Simulation summary

compound, system, method, remark, electron affinity [eV]
GaS, sheet, PBE, -, 3.83
Al2SeS, sheet, PBE, -, 3.98
WMoS4, sheet, rev-vdW-DF2, -, 4.23
ScGe2SbS5, "sheet, +2% uniaxial strain along a shortest lattice vector, other dimensions held", HSE06, doubtful, 5.70
Sc2SeTe2, sheet, PBEsol, doubtful, 4.78
InGaS2, sheet, rSCAN, doubtful, 3.99
TiS2, sheet, r2SCAN, -, 5.76
WMoS2Te2, "sheet, +4.8% biaxial strain in its plane", LDA, -, 4.76
Bi2Te2S, sheet, PBE+D3, doubtful, 4.24
TiSnS4, "sheet, +2.4% biaxial strain in its plane", PBE, -, 6.35
GeCl2, sheet, PBEsol, -, 4.35
ZrSSe, sheet, PBE, -, 5.11
MoSSe, "sheet, biaxially strained in plane by +3%", WC, doubtful, 4.12
Bi5SbTe9, "sheet, biaxially strained in plane by +1%", r²SCAN+rVV10, -, 4.45
MoSTe, sheet, revPBE, doubtful, 3.28
CdZn3O4, sheet, PBEsol, doubtful, 4.35